DFT results

[SCAN] CPbSiTe, nanosheet (remark: doubtful): electron affinity (EA) = 3.66 eV
[LDA] S6Sn2Zr (space group C2/m), nanosheet, number of layers: 2: electron affinity (EA) = 5.96 eV
[PW91] GeO4Ti (space group Cmmm), (100) surface plane, 9.6-Å-thick slab: electron affinity (EA) = 6.48 eV
[r²SCAN+D4] bct C (space group I4/mmm), (101) surface, 8.6 Å film, hydrogen-capped: electron affinity (EA) = 0.55 eV